Formula; Symmetry; Case; Theory; Calculated smallest valence-to-conduction band gap at the same k-point [eV]
Ti₂AlCuO₆; R3; biaxial ε∥ = -2.25%, (0001) plane; r2SCAN; 1.141
ordered AgTa₀.₅Nb₀.₅O₃; R3; biaxial ε∥ = -1%, (0001) plane; HSE06@PBE; 3.617
TiSiO4; Pmma; -; r2SCAN; 3.847
SnTiS₄; P-3m1; biaxial ε∥ = +2.4%, (0001) plane; PBE+D3(BJ); 0.328